The band of the bend of OH bonded to Si (mixed with the Si-O stretch of OH bonded to Si; motion of the slab's own bonds; the higher in wavenumber of 2 such; 2 modes per cell) at the reacting site after the step Y-O-H* + HfCl4 → Y-O-HfCl3* + HCl (earlier: YCp3 binds at O-H and loses Cp as CpH, then H2O replaces the grafted group's Cp with OH, releasing CpH (twice)) on hydroxylated (101) face of α-cristobalite SiO2 with 4.9 OH nm⁻² present as single silanols (cell area 1.6 nm²) was studied in PBEsol (remark: not checked against measurements; another conformer than in r2SCAN+rVV10; one OH had gained or lost an atom beforehand, which the equation doesn't show; the product may have lower forms), where its IR intensity per cell from the dynamic dipole normal to the surface equals 6.1 km/mol.